The (100) face of LuCoH$_{3}$ in Cmcm, orthorhombic (7.1 Å thin film) was studied in PBEsol+DMFT, where its long-time d-shell moment in the paramagnet (maximum over sites) equals 0.432 Bohr magnetons and its maximum equal-time d-shell moment equals 1.457 Bohr magnetons. Within r2SCAN meta-GGA, a neutral calcium vacancy defect in CaRhAsF in P4/nmm, tetragonal (32 atoms/cell) is found to have a D(E) averaged from about 0.4 eV below to about 0.4 eV above E$_{F}$ of 0.334 states/eV per atom. WIr5Al4 in P4/mmm was studied in DFT (PBEsol) (remark: without LO-TO splitting), where its highest Γ-point phonon frequency equals 442 1/cm. The (110) face of pyrite-type SiN$_{2}$ (7.9 Å thin film) was studied in BEEF-vdW, where its conduction band minimum below the vacuum level equals 5.14 eV. Within r2SCAN meta-GGA, a neutral arsenic vacancy defect (site 1 of 3) in In$_{5}$AlAs$_{6}$ in P31m, trigonal (36 atoms/cell) is found to have an avg. 1NN radial relaxation around the defect (+ outward, − inward) of -0.189 Å and a maximum host-atom displacement Δr$_{max}$ of 0.665 Å. Within HSE06 hybrid DFT, Y3Sc2Sb3 in P63/mcm is found to have a K$_{0}$ of 74 GPa. Within DFT-LDA, antimony on the tellurium site in InGaSTe in P$\bar{6}$m2, hexagonal (1 of 8 replaced) (remark: doubtful: it includes the strain energy of another functional's geometry) is found to have a substitutional energy of 0.90 eV. Within PET-MAD-S 1.6 (machine-learned potential), AgSn$_{2}$As$_{3}$ in Cc, monoclinic is found to have a K$_{0}$ of 53 GPa.